DFT results

ordered AlP0.6Sb0.4 (space group R3m, rhombohedral), point defect Al_Sb^× (site 2 of 2), periodic cell with 40 atoms by WC (remark: doubtful) => net μ_spin per cell 0.000 μ_B
high-temperature tetragonal NbO5P, point defect V_P^×, periodic cell with 28 atoms by PBE => net μ_spin per cell 5 μ_B, largest local spin magnetic moment μ_spin 0.916 μ_B
LiNaNbO6Ta (space group R3, rhombohedral), point defect Li_i^×, periodic cell with 40 atoms by PBEsol (remark: doubtful) => net μ_spin per cell 0.000 μ_B, largest local spin magnetic moment μ_spin 0.000 μ_B
strontium titanium oxide Sr4Ti3O10 (space group I4/mmm, tetragonal), point defect N_O (site 1 of 4), with 5% nitrogen by PBE+U (remark: doubtful) => net μ_spin per cell 1 μ_B, largest local spin magnetic moment μ_spin 0.558 μ_B
Ge5Si (space group P3m1, trigonal), point defect As_Si (site 2 of 2), substitution level 1/6 by rVV10 (remark: doubtful) => net μ_spin per cell 0.303 μ_B, largest local spin magnetic moment μ_spin 0.022 μ_B
Ba2LaTaO6 (space group R-3), neutral Ba vacancy, 30-atom cell by r²SCAN+D3(BJ) => net μ_spin per cell 2 μ_B, largest local spin magnetic moment μ_spin 0.268 μ_B
NaLaOSe (space group R3m), neutral Na vacancy, 28-atom cell by LDA (remark: doubtful) => net μ_spin per cell 0.467 μ_B, largest local spin magnetic moment μ_spin 0.095 μ_B
CsRbIn2Te4 (space group C2), As substituting for Te (site 2 of 2), 1 in 16 by r²SCAN+D3(BJ)-ATM => net μ_spin per cell 1 μ_B, largest local spin magnetic moment μ_spin 0.386 μ_B
copper gallium aluminum oxide Cu2GaAlO4 (space group C2/m, monoclinic), point defect V_Cu^×, 32-atom supercell at +2.4% (10-10) epitaxial strain by r²SCAN => net μ_spin per cell 1 μ_B, largest local spin magnetic moment μ_spin 0.190 μ_B
LiMg6GaO8 (space group P4/mmm), Au substituting for Mg (site 2 of 3), 1 in 12 by PBE => net μ_spin per cell 1 μ_B, largest local spin magnetic moment μ_spin 0.482 μ_B
ordered In0.5Al1.5O3 (space group R3, rhombohedral), point defect N_O (4-fold site), with 4.17% nitrogen by PBE => net μ_spin per cell 1 μ_B, largest local spin magnetic moment μ_spin 0.498 μ_B
calcium gallium phosphide CaGa2P2 (space group P63/mmc, hexagonal), point defect V_P^×, periodic cell with 30 atoms by PBE (remark: doubtful: the moment doesn't fit the electron count, so bands are partly filled on this k-mesh) => net μ_spin per cell 0.623 μ_B, largest local spin magnetic moment μ_spin 0.048 μ_B
ordered Ge1.5Si1.5N4 (space group R-3m, rhombohedral), point defect V_Ge^× (4-fold site), periodic cell with 28 atoms by PBEsol => net μ_spin per cell 0.001 μ_B, largest local spin magnetic moment μ_spin 0.204 μ_B
aluminum arsenide AlAs, point defect Hg_Al, substitution level 1/27 by PBE (remark: doubtful) => net μ_spin per cell 0.222 μ_B, largest local spin magnetic moment μ_spin 0.012 μ_B
ordered Si0.875Ge0.125 (space group Cm, monoclinic), point defect In_Ge, substitution level 1/4 by PBEsol (remark: doubtful) => net μ_spin per cell 0.073 μ_B, largest local spin magnetic moment μ_spin 0.013 μ_B
hafnium tin sulfide HfSnS4 (space group P3m1, trigonal), point defect P_S (site 3 of 4), with 6.25% phosphorus by PBE+D3(BJ) => net μ_spin per cell 0.996 μ_B, largest local spin magnetic moment μ_spin 0.213 μ_B
barium calcium molybdenum oxide Ba2CaMoO6 (space group I4/m, tetragonal), point defect Mo_i^×, periodic cell with 30 atoms by r²SCAN (remark: doubtful) => net μ_spin per cell 0.000 μ_B, largest local spin magnetic moment μ_spin 0.940 μ_B
ordered GeS0.25Se0.75, point defect P_S in a sheet, substitution level 1/4 by PBEsol (remark: doubtful: the moment doesn't fit the electron count, so bands are partly filled on this k-mesh) => net μ_spin per cell 0.502 μ_B, largest local spin magnetic moment μ_spin 0.037 μ_B
lanthanum yttrium oxide LaYO3 (space group P3m1, trigonal), point defect Zr_Y, substitution level 1/6 by vdW-DF-cx => net μ_spin per cell 1 μ_B, largest local spin magnetic moment μ_spin 0.302 μ_B
molybdenum chromium nitride Mo3CrN4 (space group P-6m2, hexagonal), point defect Mn_Cr, substitution level 1/4 by PBE (remark: doubtful) => net μ_spin per cell 3.243 μ_B
β-Si3N4 (space group P63/m), C substituting for N (site 2 of 2), 12.5% C by r²SCAN => net μ_spin per cell 1 μ_B, largest local spin magnetic moment μ_spin 0.383 μ_B
spinel CdIn2O4 (space group Fd-3m, cubic), point defect V_Cd^×, periodic cell with 28 atoms by PBE => net μ_spin per cell 1.999 μ_B, largest local spin magnetic moment μ_spin 0.393 μ_B
ZnCr2S4 (space group I41/amd), P substituting for S, 1 in 16 by PBE (remark: doubtful: the moment doesn't fit the electron count, so bands are partly filled on this k-mesh) => net μ_spin per cell 22.89 μ_B, largest local spin magnetic moment μ_spin 2.678 μ_B
ordered W0.75Mo0.25O3 (space group P4, tetragonal), point defect N_O (site 4 of 6), with 4.17% nitrogen by AM05 => net μ_spin per cell 1.003 μ_B, largest local spin magnetic moment μ_spin 0.507 μ_B
rhombohedral AlF3, point defect V_F^×, periodic cell with 32 atoms by PBEsol => net μ_spin per cell 1 μ_B, largest local spin magnetic moment μ_spin 0.077 μ_B
gallium aluminum arsenide Ga2AlAs3 (space group Imm2, orthorhombic), point defect Fe_Ga, substitution level 1/10 by PBE (remark: doubtful: the moment doesn't fit the electron count, so bands are partly filled on this k-mesh) => net μ_spin per cell 4.784 μ_B, largest local spin magnetic moment μ_spin 3.523 μ_B
rocksalt SSr (space group Fm-3m, cubic), point defect P_S, substitution level 1/27 by r²SCAN => net μ_spin per cell 1 μ_B
rock-salt CaS (space group Fm-3m), P substituting for S, 6.25% P by LDA => net μ_spin per cell 0.966 μ_B, largest local spin magnetic moment μ_spin 0.242 μ_B
ordered Ga0.75Al0.25As (space group Pm, monoclinic), point defect V_As^× (site 2 of 4), periodic cell with 32 atoms by PBE (remark: doubtful) => net μ_spin per cell 0.485 μ_B, largest local spin magnetic moment μ_spin 0.042 μ_B
BaSi6N8O (space group Cm), Al substituting for Si (next to 3 N and 1 O), 1 in 12 by LDA (remark: doubtful) => net μ_spin per cell 0.208 μ_B, largest local spin magnetic moment μ_spin 0.014 μ_B
lanthanum tantalum oxide LaTa3O9 (space group C2/m, monoclinic), point defect N_O (site 2 of 7), substitution level 1/18 by r²SCAN => net μ_spin per cell 1 μ_B, largest local spin magnetic moment μ_spin 0.528 μ_B
C, B substituting for C in a sheet, 5.56% B by HSE03 (remark: doubtful: the k-mesh, or the interpolation on it, may be too coarse) => net μ_spin per cell 0.000 μ_B, largest local spin magnetic moment μ_spin 0.000 μ_B